Simulation summary

Calculations on ordered Al0.875Ga0.125P0.25As0.75 in Imm2, no. 44 with DFT (PBE) (remark: doubtful: it includes the strain energy of another functional's geometry) yield a mixing energy relative to Ga4PAs3 and Al4PAs3 in the Amm2 structure of 2.945 meV/atom.
With DFT (PBE), we obtain for ordered Al0.5Ga0.5P0.25As0.75 in Amm2, no. 38 (remark: doubtful: it includes the strain energy of another functional's geometry) a mixing energy relative to Ga4PAs3 and Al4PAs3 in the Amm2 structure of 2.084 meV/atom.